Calculated properties

- MoB6O12 (R-3): r2SCAN+rVV10 formation enthalpy -2.38 eV per atom
- Ge3Si (P3m1): r2SCAN+rVV10 formation enthalpy 0.03 eV per atom
- MgMnO2 (I41/amd): r2SCAN+U formation enthalpy -2.48 eV per atom
- Re4V3N5 (P-6m2): DFT (r2SCAN) formation enthalpy -0.60 eV per atom
- AcRaS2 (R-3m): DFT-PBEsol formation enthalpy -2.02 eV per atom
- Be5CuZr3 (P-62m): DFT (r2SCAN) formation enthalpy -0.17 eV per atom
- Sc3Ti2Ge3 (Cmcm): DFT (r2SCAN) formation enthalpy -0.75 eV per atom
- Ca4P2I (R-3m): r2SCAN+rVV10 formation enthalpy -1.36 eV per atom
- Ga2Zn2Sr3As2O5 (I4/mmm): DFT (r2SCAN) formation enthalpy -1.93 eV per atom
- Ag2Ti4SiC2 (P6_3/mmc): DFT (r2SCAN) formation enthalpy -0.63 eV per atom
- HgCs2 (R-3m): vdW-DF-cx formation enthalpy -0.10 eV per atom
- PtRu (R-3m): DFT (r2SCAN) formation enthalpy 0.10 eV per atom
- SiAsS (P222_1): HSE06+D3 formation enthalpy -0.41 eV per atom
- SnSi2O5 (P2_1/c): DFT (r2SCAN) formation enthalpy -2.58 eV per atom
- CuPb4Cs3F12 (Immm): hybrid DFT (HSE06) formation enthalpy -2.37 eV per atom
- KIrPtGeAs (Imm2): DFT (r2SCAN) formation enthalpy -0.49 eV per atom
- Sn4Cu3Pd12 (I-43d): DFT (r2SCAN) formation enthalpy -0.33 eV per atom
- Ga11MnBi12O48 (Cmmm): hybrid DFT (HSE06) formation enthalpy -1.17 eV per atom
- BeBaS2 (I-42d): HSEsol formation enthalpy -1.66 eV per atom
- CoGeO4 (P-42_1m): DFT (r2SCAN) formation enthalpy -1.43 eV per atom
- MoAc6O12 (R-3): DFT (r2SCAN) formation enthalpy -3.36 eV per atom
- Sn13HgSe26 (P-1): r2SCAN+rVV10 formation enthalpy -0.41 eV per atom
- BaSrW2O8 (I-4): DFT (r2SCAN) formation enthalpy -2.87 eV per atom
- ordered K0.5Na0.5F (P6_3/mmc): r2SCAN+rVV10 formation enthalpy -2.93 eV per atom